## Pt3Ir (P4/nmm, tetragonal)
r²SCAN results
density of states within about 0.2 eV of the Fermi level: 1.389 states/eV per atom

## Al4GaNP4 (Imm2), +2% uniaxial strain along [001], other dimensions held
LDA results
hole mass (harmonic mean over directions): 0.414 m_e